Task: estimate the SevenNet-0 (machine-learned potential) result for TiW (Pm-3m) (+1.2% uniaxial strain along [111]).
Answer: volume 16 Å³ per atom

Task: estimate the LDA result for Y2Sc3AlN6 (P3m1) (+1% biaxial strain in the (0001) plane).
Answer: volume 12 Å³ per atom

Q: What does PBEsol give for PtSi4Ti3 (Pm) (+3% biaxial strain in (001), no Poisson relaxation)?
A: The mean distance to the nearest neighbour is 2.523 Å, the shortest distance from Pt to its first shell of neighbours is 2.480 Å and the longest distance from Pt to its first shell of neighbours is 2.792 Å.

Task: estimate the r2SCAN result for Sn3GeSi2N8 (Pm) (-0.75% biaxial strain in the (100) plane).
Answer: mean electron mass 0.27 electron masses

Q: What does PET-OMat-S (machine-learned potential) give for Fe2NiCu (Cm)?
A: The shear modulus (Hill average) is 47.17 GPa, the Young's modulus (Hill average) is 127.5 GPa, the Poisson's ratio (Hill average) is 0.351, the longitudinal speed of sound in a polycrystal is 4.929 km/s, the transverse speed of sound in a polycrystal is 2.363 km/s and the elastic Debye temperature is 350.5 K.

Q: What does CHGNet 0.3.0 (machine-learned potential) give for CoGe (Pm-3m)?
A: The shear modulus (Hill average) is 24.97 GPa, the Young's modulus (Hill average) is 72.38 GPa, the elastic constant C11 is 250.8 GPa, the elastic constant C12 is 230.2 GPa, the elastic constant C44 is 44.59 GPa and the Poisson's ratio (Hill average) is 0.449.

Task: estimate the LDA result for N2NbTi (P4/mmm) (+1% uniaxial deformation along [001]).
Answer: calculated band gap 0.0 eV

Q: What does PBE give for HfSi4TaTi2 (Pmm2)?
A: The volume is 16 Å³ per atom.